## ordered In₀.₇₅Ga₀.₂₅Se₀.₅S₀.₅ [P3m1, #156], (0001) in-plane biaxial strain of -4.5%
PBE+D3(BJ) results
a-axis lattice constant: 3.710 angstrom
cell length c: 16.72 angstrom
volumetric mass density: 5.299 g/cm3
⟨d_NN⟩: 2.513 angstrom
minimum distance from Se to its nearest neighbors: 2.460 angstrom
longest Se–X distance (X = first-shell neighbor): 2.596 angstrom

## CuIn₂Sn₂ [C2/c, #15], (100) in-plane biaxial strain of +1%
PBEsol results
remark: doubtful
energy difference ΔE with respect to the unstrained lattice: 1.530 meV/atom

## MoSSe [P3m1, #156]
LDA results
hole eff. mass (directional harmonic avg.): 0.807 m_e

## FeINiSb [P3m1, #156], using the FeNiSbBr cell parameters
PBEsol results
calculated energy band gap: 0.00 eV